Simulation summary

crystal; space group; functional; average volume per atom [A^3/atom]
Al2 Ga1 Mg2; P2/m; PBEsol; 18.6
Ge1 Ru2 Si1 Ta2; Pm; HISS; 14.9